At the r²SCAN+D3(BJ)-ATM level, a substitutional phosphorus impurity at the sulfur site (P_S) in trigonal cesium gold sulfide CsAu3S2 in P-3m1 (1 in 12) (remark: doubtful: it relaxed to a cell whose proportions differ from the given one's by over 8%) shows a ΔE_sub of 1.5 eV. According to r²SCAN, a substitutional antimony impurity at the tellurium site (Sb_Te) (site 4 of 4) in triclinic mercury zinc telluride HgZn3Te4 in P1 (1 in 16) has a ΔE_sub of 1.4 eV. At the HSE level, Ge substituting for Al (site 4 of 4) in InAl2P3 in P3m1 (1 in 16) (remark: doubtful: it includes the strain energy of another functional's geometry) shows a ΔE_sub of 2.2 eV. According to rVV10, S substituting for I in CaMn2I6 in P-31m (1 in 18) has a ΔE_sub of 0.9 eV. According to GGA-PBEsol, Cd substituting for Na (site 1 of 2) in KNa2SbCl6 in R3 (1 in 8) has a ΔE_sub of 3.4 eV. At the rVV10 level, Se substituting for S in HfSnS2Te2 in P-3m1 (1 in 8) shows a ΔE_sub of 0.3 eV. According to LDA, Ge substituting for Sb (site 3 of 3) in InAl5As3Sb3 in P3m1 (1 in 9) (remark: doubtful) has a ΔE_sub of 0.5 eV. According to r²SCAN+SOC, a substitutional gallium impurity at the platinum site (Ga_Pt) (next to 8 Cu and 4 Mo) in tetragonal intermetallic Mo3Pt2Cu3 in P-4m2 (1 in 8) (remark: doubtful: it includes the strain energy of another functional's geometry) has a ΔE_sub of 0.7 eV.